First-principles data

We ran r2SCAN+rVV10 on one HF molecule on free-standing monolayer h-BN with a triangular 16-atom hole (ten B and six N) whose 12 rim atoms are replaced by O (defect relaxes to a structure with nonequivalent sides, one referred to as upper, at the TS for threading through) (remark: within the noise) and found that its 5th highest harmonic vibrational frequency of the guest with the sheet fixed is 23 1/cm and its imaginary frequency along the path in the rigid-sheet approximation is 30 1/cm.

We ran r2SCAN+rVV10 on one B atom on free-standing monolayer 1H-MoS2 with two S vacancies, one in each face and as close as they can be (at the transition state for passing through) (remark: bonds of the sheet break open) and found that its guest harmonic frequency ω (highest mode, sheet held rigid) is 827 1/cm, its 2nd highest harmonic vibrational frequency of the guest (sheet fixed) is 700 1/cm and its ν̃ of the 3rd highest guest mode (rigid sheet, harmonic, imaginary as negative) is -365 1/cm.

When one Cl atom on free-standing graphene with a divacancy whose 4 rim atoms are replaced by N and O in turn (at the penetration transition state) is calculated with r2SCAN+rVV10 (remark: bonds of the sheet break open), the guest harmonic frequency ω (highest mode, sheet held rigid) is 426 1/cm, the 2nd highest harmonic vibrational frequency of the guest (sheet fixed) is 210 1/cm and the 3rd highest harmonic wavenumber of the guest with the sheet frozen is 117 1/cm.

We ran r2SCAN+rVV10 on one F atom on free-standing graphene with a six-atom hole (one ring) whose 6 rim atoms each carry one F (at the penetration transition state) (remark: changing places with one of the sheet's atoms may be far easier; changing places with one of the sheet's atoms is probably far easier) and found that its guest harmonic frequency ω (highest mode, sheet held rigid) is 421 1/cm, its 2nd highest harmonic vibrational frequency of the guest (sheet fixed) is 357 1/cm and its ν̃ of the 3rd highest guest mode (rigid sheet, harmonic, imaginary as negative) is -293 1/cm.

We ran r2SCAN+rVV10 on one He atom on free-standing monolayer 1H-MoS2 with O in place of one S of the upper face (at the transition state for passing through) and found that its guest harmonic frequency ω (highest mode, sheet held rigid) is 816 1/cm, its 2nd highest harmonic vibrational frequency of the guest (sheet fixed) is 784 1/cm and its real wavenumber along the path with the sheet held still is 211 cm-1.